DFT results

non-crystalline Si2N2O with functional groups at areal densities of 1.7 nm⁻² (NH2), 3.4 nm⁻² (OH) and 3.4 nm⁻² (NH), etch step (*N)(*O)2Si(NH2) + HCl(g) → (*O)2SiCl(NH2) + *NH (HCl breaking the Si-N back bond), at the Si that starts bonded to O at 1.63, O at 1.64, N at 1.71 and N at 1.72 Å, whose 1.72 Å bond breaks, 1.18 nm² cell
functional: HSE06-D3(BJ)//r2SCAN+rVV10
remark: not checked against measurements; one patch of a glass that a learned potential made; one site of one small amorphous model; the surface is metastable, as it has a lower form
E(product) − E(separated reactants) at the best site found: -0.05 eV

short-circuited TaN(111)/Hf0.5Zr0.5O2(001)/TaN(111) capacitor with a polar Pca2_1 film and Ta-terminated electrodes, 8 cation planes thick, ordered alloy, rock-salt TaN strained to fit the film, abrupt single-domain model, polarization counted from cubic fluorite, with 1 O removed for each outermost cation at its top interface, polarized toward the top interface, planes counted from the interface that the polarization points away from
functional: r2SCAN+rVV10
remark: not checked against measurements; an electrode reconstructed
layer-averaged cation Bader charge (cation layer 7): 2.63 e
layer-averaged cation Bader charge (cation layer 8): 1.76 e